Simulation summary

According to r2SCAN on r2SCAN+rVV10 geometries, an N atom (in C6H19N3OTa; bonded to 2 C and Ta; accepting an H bond from O; one of 2 alike) of the adsorbed product of the step O-Ta(NMe2)4* + H2O → O-Ta(NMe2)3(OH)* + HNMe2 (earlier: Ta(NMe2)5 binds at O-H and loses NMe2 as HNMe2) on hydroxylated m-HfO₂(1̄11) with terminal and bridging OH coverages of 2.3 and 2.3 nm⁻² (coverage = 0.76/nm2) (remark: the product may have lower forms) has a ground-state Bader charge of N of -1.26 e, a q_Bader(N) with the core hole (hole charge included) of -1.19 e, a gain in QTAIM electron population of the adsorbate due to the core hole (exaggerates the charge transfer) of 0.24 and a max–min spread in initial-state N 1s chemical shifts among like atoms of 0.23 eV.